Computed values

Within r2SCAN meta-GGA, BeCsPO$_{4}$ (F$\bar{4}$3m) is found to have an electronic permittivity by r2SCAN of 2.61.
Within r2SCAN+D4, SeOBr$_{2}$ (C2/c) is found to have a magnetic moment of 0.00 μB per atom.
the strontium copper iron oxide Sr$_{2}$CuFeO$_{6}$ (P4/mmm) was studied in r2SCAN meta-GGA, where its density equals 5.82 g/cm³, its energy above competing phases equals 50 meV/atom and its states at Fermi level equals 0.30 per eV per atom.
Within r2SCAN+U, the sodium chromium chloride Na$_{2}$CrCl$_{4}$ (C2/c) is found to have a formation energy of -1.73 eV per atom.